{"formula": "α-cristobalite SiO2(101) with 4.9 single silanols per nm²", "case": "band of the Si-O stretch of O bonded to Hf and Si (mixed with the Hf-O stretch of O bonded to Hf and Si; one mode per cell) at the reacting site before the step Hf-O-H* + SiMe3(NMe2) → Hf-O-SiMe3* + HNMe2 (earlier: HfCl4 binds at O-H and loses Cl as HCl, then H2O replaces the grafted group's Cl with OH, releasing HCl (three times)), 1.6 nm² cell", "xc": "r2SCAN+rVV10", "remark": "such values missed their lab check in r2SCAN+rVV10", "harmonic vibrational frequency [1/cm]": 1050, "harmonic wavenumber ν̃ of the deuterated analogue (D instead of H) [1/cm]": 1046}